Calculated properties

AgCu2VTe4 (P-42m), (001) slab
functional: r²SCAN
remark: may be polar
surface energy: 0.42 J/m²

FeB-type HfSi, (001) slab
functional: r²SCAN
surface energy: 1.99 J/m²